Cu1 Pr1 S2 in P2_1/c by r2SCAN+rVV10 -> electron mass in the lightest direction 0.37 mₑ, electron mass in the heaviest direction 1.21 mₑ, electrons' distance to the next band at their edge 1.37 eV, electrons' least distance to the next band, among the states near their edge 0.85 eV, distance from the electrons' edge to the other spin's 0.00 eV, hole mass in the lightest direction 0.35 mₑ